monoclinic CaIrF6 (C2/m); DFT-r2SCAN; electrons per atom (filled shells, Ir 5d) 6.4; band centre from the valence band top (filled shells, Ir 5d) -3.26 eV; electrons per atom (filled shells, F 2p) 5.6; band centre from the valence band top (filled shells, F 2p) -4.58 eV
orthorhombic Ca2Ag3Ge (Fmmm); DFT-r2SCAN; electrons per atom (filled shells, Ag 4d) 9.9; band centre from the Fermi level (filled shells, Ag 4d) -4.91 eV; electrons per atom (filled shells, Ge 4s) 1.7; band centre from the Fermi level (filled shells, Ge 4s) -8.22 eV; electrons per atom (filled shells, Ge 4p) 3.8; band centre from the Fermi level (filled shells, Ge 4p) -2.02 eV
trigonal Au10Zn6Ga (P-31m); DFT-r2SCAN; electrons per atom (filled shells, Au 5d) 9.8; band centre from the Fermi level (filled shells, Au 5d) -4.85 eV; electrons per atom (filled shells, Zn 3d) 10; band centre from the Fermi level (filled shells, Zn 3d) -7.80 eV; electrons per atom (filled shells, Ga 4s) 1.5; band centre from the Fermi level (filled shells, Ga 4s) -6.56 eV
TiTaB3 (Cmcm); DFT-r2SCAN; electrons per atom (filled shells, Ti 3d) 2.9; band centre from the Fermi level (filled shells, Ti 3d) -3.24 eV; electrons per atom (filled shells, Ta 5d) 3.9; band centre from the Fermi level (filled shells, Ta 5d) -3.56 eV; electrons per atom (filled shells, B 2p) 2.6; band centre from the Fermi level (filled shells, B 2p) -5.21 eV
trigonal KCuNpCl6 (P-31c); r2SCAN+U+rVV10; electrons per atom (filled shells, K 3p) 6.0; band centre from the valence band top (filled shells, K 3p) -12.72 eV; electrons per atom (filled shells, Cu 3d) 9.9; band centre from the valence band top (filled shells, Cu 3d) -0.98 eV; electrons per atom (filled shells, Np 6d) 2.1; electrons per atom (filled shells, Np 5f) 3.8
Sc4W2Si3C3 (C2/c); DFT-r2SCAN; electrons per atom (filled shells, Sc 3d) 1.9; band centre from the Fermi level (filled shells, Sc 3d) -2.72 eV; electrons per atom (filled shells, W 5d) 4.9; band centre from the Fermi level (filled shells, W 5d) -3.59 eV; electrons per atom (filled shells, Si 3p) 2.9; band centre from the Fermi level (filled shells, Si 3p) -3.51 eV
orthorhombic CaY5 (Amm2); DFT-r2SCAN; electrons per atom (filled shells, Y 4d) 2.1; band centre from the Fermi level (filled shells, Y 4d) -0.99 eV
tetragonal Ag5Zn (P4/mmm); DFT-r2SCAN; electrons per atom (filled shells, Ag 4d) 9.9; band centre from the Fermi level (filled shells, Ag 4d) -4.91 eV; electrons per atom (filled shells, Zn 3d) 10; band centre from the Fermi level (filled shells, Zn 3d) -7.83 eV
trigonal LiTlPtF6 (P-31c); DFT-r2SCAN; electrons per atom (filled shells, F 2p) 5.6; band centre from the valence band top (filled shells, F 2p) -3.71 eV
monoclinic LaCoC (P21/c); DFT-r2SCAN; electrons per atom (filled shells, C 2p) 3.2; band centre from the Fermi level (filled shells, C 2p) -4.03 eV
orthorhombic C8H18ClLiN2O4 (Fdd2); r2SCAN+rVV10; electrons per atom (filled shells, H 1s) 0.6; band centre from the valence band top (filled shells, H 1s) -5.29 eV; electrons per atom (filled shells, Cl 3p) 5.8; band centre from the valence band top (filled shells, Cl 3p) -0.09 eV
rhombohedral MgHf2ZrRh4 (R-3m); DFT-r2SCAN; electrons per atom (filled shells, Hf 5d) 2.9; band centre from the Fermi level (filled shells, Hf 5d) -3.29 eV; electrons per atom (filled shells, Zr 4d) 2.9; band centre from the Fermi level (filled shells, Zr 4d) -3.47 eV; electrons per atom (filled shells, Rh 4d) 8.4; band centre from the Fermi level (filled shells, Rh 4d) -3.29 eV
tetragonal Ba2CuZnO4 (P4/mmm); r2SCAN+U; electrons per atom (filled shells, O 2p) 5.3; band centre from the valence band top (filled shells, O 2p) -2.59 eV
CoRhIO6 (P-31c); DFT-r2SCAN; electrons per atom (filled shells, Co 3d) 7.2; band centre from the valence band top (filled shells, Co 3d) -2.17 eV; electrons per atom (filled shells, Rh 4d) 7.2; band centre from the valence band top (filled shells, Rh 4d) -2.54 eV; electrons per atom (filled shells, I 5p) 1.5; band centre from the valence band top (filled shells, I 5p) -7.90 eV
tetragonal Sc2MgRuC (P4/mmm); DFT-r2SCAN; electrons per atom (filled shells, Sc 3d) 1.9; band centre from the Fermi level (filled shells, Sc 3d) -1.99 eV; electrons per atom (filled shells, Ru 4d) 7.2; band centre from the Fermi level (filled shells, Ru 4d) -2.67 eV; electrons per atom (filled shells, C 2p) 3.4; band centre from the Fermi level (filled shells, C 2p) -3.95 eV
orthorhombic Zr5AsP4 (Immm); DFT-r2SCAN; electrons per atom (filled shells, P 3p) 3.8; band centre from the Fermi level (filled shells, P 3p) -4.20 eV
monoclinic K3Y2PuSe6 (C2/m); r2SCAN+rVV10; electrons per atom (filled shells, K 3p) 6.0; band centre from the valence band top (filled shells, K 3p) -13.95 eV; electrons per atom (filled shells, Y 4d) 1.7; electrons per atom (filled shells, Pu 6d) 2.0; electrons per atom (filled shells, Pu 5f) 5.3; band centre from the valence band top (filled shells, Pu 5f) -0.57 eV
Fe2Rh3Pt2 (Cmmm); DFT-r2SCAN; electrons per atom (filled shells, Fe 3d) 6.5; band centre from the Fermi level (filled shells, Fe 3d) -3.38 eV; electrons per atom (filled shells, Rh 4d) 8.2; band centre from the Fermi level (filled shells, Rh 4d) -2.95 eV; electrons per atom (filled shells, Pt 5d) 9.0; band centre from the Fermi level (filled shells, Pt 5d) -3.43 eV
orthorhombic Ca3In2Sn (Cmmm); DFT-r2SCAN; electrons per atom (filled shells, Sn 5p) 3.7; band centre from the Fermi level (filled shells, Sn 5p) -1.85 eV
cubic La12MgCo6 (Im-3); DFT-r2SCAN; electrons per atom (filled shells, La 5d) 2.3; band centre from the Fermi level (filled shells, La 5d) -1.43 eV; electrons per atom (filled shells, La 4f) 0.2; band centre from the Fermi level (filled shells, La 4f) -1.16 eV; electrons per atom (filled shells, Co 3d) 7.9; band centre from the Fermi level (filled shells, Co 3d) -1.72 eV
trigonal Y2MnFeCl2 (P3m1); r2SCAN+rVV10; electrons per atom (filled shells, Y 4d) 1.9; band centre from the Fermi level (filled shells, Y 4d) -2.76 eV; electrons per atom (filled shells, Mn 3d) 5.8; band centre from the Fermi level (filled shells, Mn 3d) -2.65 eV; electrons per atom (filled shells, Fe 3d) 6.8; band centre from the Fermi level (filled shells, Fe 3d) -2.73 eV
Nb6GaAl (Pm-3); DFT-r2SCAN; electrons per atom (filled shells, Al 3p) 2.2; band centre from the Fermi level (filled shells, Al 3p) -2.56 eV
ZrVB4 (P6/mmm); DFT-r2SCAN; electrons per atom (filled shells, Zr 4d) 3.0; band centre from the Fermi level (filled shells, Zr 4d) -3.98 eV; electrons per atom (filled shells, V 3d) 3.9; band centre from the Fermi level (filled shells, V 3d) -3.34 eV; electrons per atom (filled shells, B 2p) 2.5; band centre from the Fermi level (filled shells, B 2p) -5.62 eV
orthorhombic SrLaRh2Ga4 (Amm2); DFT-r2SCAN; electrons per atom (filled shells, Ga 4s) 1.2; band centre from the Fermi level (filled shells, Ga 4s) -6.53 eV; electrons per atom (filled shells, Ga 4p) 2.1; band centre from the Fermi level (filled shells, Ga 4p) -2.76 eV